Ce3Ni6Si2 (space group Im-3m) by DFT (r2SCAN) → density 8.16 g/cm³, energy above the convex hull of competing phases 26 meV/atom, E_coh 5.02 eV per atom, DOS at EF 0.94 per eV per atom